Calculated properties

sinoite (Si₂ON₂), potassium at the silicon position / r2SCAN meta-GGA / Bader charge of the K atom in charge state +2 0.82 e / Bader charge of the K atom in charge state +1 0.82 e / Bader charge of the K atom in charge state -1 0.80 e / Bader charge of the K atom in charge state -2 0.79 e / Bader charge of the K atom in charge state -3 0.79 e
an adatom of K on free-standing monolayer 2H-MoTe2 / HSE06 hybrid DFT (remark: such sites, shapes and spins missed their lab check) / Bader charge of the K atom in charge state 0 0.87 e / d_min(K–Te) in charge state -1 3.35 Å / z(K) − z(outer atomic plane), charge state q = -1 2.60 Å / Bader charge of the K atom in charge state -1 0.85 e
tetragonal ZrO₂, potassium at the zirconium position / r2SCAN meta-GGA / Bader charge of the K atom in charge state -1 0.81 e / Bader charge of the K atom in charge state -3 0.79 e
ZnInGaO₄ (R3m), potassium in an interstitial position / r2SCAN meta-GGA / Bader charge of the K atom in charge state +1 0.70 e
monoclinic HfO₂, potassium at the hafnium position / r2SCAN meta-GGA (remark: this charge state isn't settled) / Bader charge of the K atom in charge state +1 0.82 e / Bader charge of the K atom in charge state -1 0.79 e / Bader charge of the K atom in charge state -3 0.78 e
rutile TiO₂ (P4₂/mnm), potassium at the titanium position / r2SCAN meta-GGA / Bader charge of the K atom in charge state +1 0.81 e / Bader charge of the K atom in charge state -1 0.81 e / Bader charge of the K atom in charge state -3 0.80 e